Crystal  Symmetry  System  Theory  Result
PrPO4  No. 141  -  r2SCAN meta-GGA  density 4.87 g/cm³; energy above competing phases 31 meV/atom
CdZnSe2  P-4m2  -  r2SCAN meta-GGA  density 5.44 g/cm³; energy above competing phases 15 meV/atom; cohesive energy 2.69 eV/atom
AgAlGeSe4  No. 82  -  r2SCAN meta-GGA  density 4.88 g/cm³; energy above competing phases -1 meV/atom; cohesive energy 3.48 eV/atom
HfMo2O8  P-31c  -  r2SCAN+rVV10  density 4.96 g/cm³; energy above competing phases 22 meV/atom; cohesive energy 6.33 eV/atom
HfTiCdN  No. 164  treated as non-magnetic  r2SCAN+rVV10  density 9.52 g/cm³; cohesive energy 5.51 eV/atom; states at Fermi level 0.439 per eV per atom
Na2CrF4  No. 14  -  r2SCAN+U  density 3.26 g/cm³; energy above competing phases 68 meV/atom
Hf2Ga3Al  No. 65  -  r2SCAN meta-GGA  density 9.55 g/cm³; energy above competing phases 26 meV/atom; cohesive energy 4.65 eV/atom; states at Fermi level 0.29 per eV per atom
CaLaAl  No. 194  -  r2SCAN meta-GGA  density 3.77 g/cm³; energy above competing phases -18 meV/atom; cohesive energy 3.53 eV/atom; states at Fermi level 0.19 per eV per atom
Sr2InTaO6  No. 87  -  r2SCAN meta-GGA  density 7.01 g/cm³; energy above competing phases 7 meV/atom; cohesive energy 6.07 eV/atom
PbMg7Mo16O32  No. 121  -  r2SCAN+U  density 5.82 g/cm³; energy above competing phases 4 meV/atom
Ca2PdIn8  No. 123  -  r2SCAN meta-GGA  density 6.83 g/cm³; energy above competing phases 19 meV/atom; cohesive energy 2.94 eV/atom; states at Fermi level 0.39 per eV per atom
Ba5CrN5  No. 12  -  r2SCAN meta-GGA  density 4.90 g/cm³; cohesive energy 4.35 eV/atom
BaSn(BO3)2  No. 148  -  r2SCAN meta-GGA  density 4.80 g/cm³; energy above competing phases -21 meV/atom; cohesive energy 6.05 eV/atom
Y4AsSe3  No. 139  -  r2SCAN+rVV10  density 5.81 g/cm³; energy above competing phases 2 meV/atom; cohesive energy 5.60 eV/atom; states at Fermi level 0.40 per eV per atom
Ba2Bi2O5  No. 14  -  r2SCAN meta-GGA  density 7.56 g/cm³; energy above competing phases -21 meV/atom; cohesive energy 4.63 eV/atom
MgZn2-type BaMg2  -  -  r2SCAN meta-GGA  density 3.03 g/cm³; energy above competing phases -25 meV/atom; cohesive energy 1.92 eV/atom; states at Fermi level 0.83 per eV per atom